| crystal | theory | remark | Ge_Ru defect formation energy with chemical potentials from solid Ge and solid Ru [eV] |
|---|---|---|---|
| substitutional germanium impurity on a host site 3.9 Å below the stepped (10-15) face of ruthenium | rev-vdW-DF2 | this method missed its lab check on pure metals | 0.24 |